compound & symmetry & system & method & remark & maximum zone-center phonon frequency (no LO-TO splitting) [cm-1] \\
\hline
Ga$_{4}$Li$_{3}$NiCa$_{2}$ & P$\bar{4}$m2 & - & GGA-PBEsol & without LO-TO splitting & 471 \\
C26H10N4 & P-1 & - & PET-OMat-S+D3(BJ) (machine-learned potential) & without LO-TO splitting & 3154 \\
VNb$_{2}$TaN$_{4}$ & Pmm2 & ε$_{biax}$ = +3% in the (001) plane & r²SCAN & without LO-TO splitting & 618 \\
Ta8Ru3Mg & P4/mmm & - & MACE-MPA-0 (machine-learned potential) & without LO-TO splitting & 246 \\
CrIrPd6 & P4/mmm & - & r²SCAN & doubtful; without LO-TO splitting & 216 \\
Fe$_{5}$Ge & P$\bar{3}$m1 & - & PET-OMat-S (machine-learned potential) & without LO-TO splitting & 280 \\
GaZnU & P6$_{3}$/mmc & - & r²SCAN & doubtful; without LO-TO splitting & 182 \\
Al$_{4}$GaRhSc & P4/mmm & - & PET-OMat-S (machine-learned potential) & without LO-TO splitting & 353 \\
Ni$_{6}$Pd & C2/m & - & EAM (force field) & without LO-TO splitting & 295 \\
Al$_{5}$Hf$_{3}$ & Pmmm & - & SevenNet-l3i5 (machine-learned potential) & without LO-TO splitting & 316 \\
PbGeS2O8 & R-3m & - & MACE-MPA-0 (machine-learned potential) & without LO-TO splitting & 1081 \\
BaBi2 & Fd-3m & - & MACE-MPA-0 (machine-learned potential) & without LO-TO splitting & 98 \\